First-principles data

| compound | case | theory | remark | EB(F 1s) (adsorbate-free surface E_vac = 0, calibrated to one experimental line) [eV] |
|---|---|---|---|---|
| HfO₂(001) (monoclinic, clean surface) | F atom (in C4F4; bonded to C, and to Hf of the surface) of reacted hexafluorobutadiene (split into C4F4 (on Hf and O) and 2 × F (on Hf)), surface coverage 0.95 nm⁻² | r2SCAN ΔSCF on r2SCAN+rVV10 geometries | its lab check passed, but had no case like this; the surface is metastable, as it has a lower form; other products may be lower | 691.58 |